Computed values

r2SCAN+SOC run on hafnium tantalum boride (HfTaB4) (space group P6/mmm), neutral Ta_Hf defect, 54-atom supercell finished: average DOS within approximately ±0.4 eV of the Fermi level = 0.237 states/eV per atom
HISS run on V-Mo-Al compound V6MoAl (space group Amm2), Ga_Al defect, 1 of 4 replaced finished: average DOS within approximately ±0.4 eV of the Fermi level = 0.623 states/eV per atom
r2SCAN+D3(BJ) run on CuHgSeBr (space group Pmma), Sb_Hg defect (site 2 of 2), 1 of 8 replaced finished: energy of substitution = 1.88 eV
PBEsol run on SrCa2Ga2 (space group P4/mbm) finished: bulk modulus = 30 GPa
r²SCAN run on Mn-Pd-Al compound MnPdAl2 (space group P4/mmm), neutral Al_Mn defect, 32-atom supercell finished: average outward movement of the atoms coordinating the defect site = 0.011 Å, maximum atomic displacement in the host lattice = 0.128 Å
PBEsol+SOC run on Ba2PoMnO6 (space group Fm-3m), (110) surface, 5.8 Å film (remark: not the ground state; doubtful: it includes the strain energy of another functional's geometry) finished: surface energy σ = 0.85 J/m^2
r²SCAN run on Sr5Bi2O2 (space group P4/mmm), F substituting for O, 1 in 8 finished: energy of substitution = -0.07 eV
HSE06 run on SrCF (space group C2/m) finished: E_form = -2.06 eV atom⁻¹
r²SCAN run on Cs5H4Br (space group C2/m), neutral V_H defect (site 1 of 2), 30-atom simulation cell, with respect to the elemental phases finished: ΔEf = 0.80 eV
PBEsol+DMFT run on Ti2TaSi6 (space group C222) finished: largest lasting magnetic moment of any d shell in the paramagnetic regime = 0.074 μB, largest instantaneous d-electron local moment = 1.631 μB, ratio of the quasiparticle effective mass to the band mass = 1.070
BEEF-vdW run on NiAl2O4 (space group I41/amd), Ta substituting for Ni, 1 in 4 (remark: doubtful: it includes the strain energy of another functional's geometry) finished: energy of substitution = -1.50 eV
mTASK run on BaSO4 (space group Pnma) finished: calculated VBM–CBM gap = 9.44 eV